Compound; Space group; Functional; Interband ε2 (0.5 eV); Interband ε2 (0.75 eV); Interband ε2 (1 eV); Interband ε2 (1.25 eV); Interband ε2 (1.5 eV); Interband ε2 (2 eV)
Pd2SnSb; Pmma; r2SCAN; 58; 48; 40; 28; 20; 15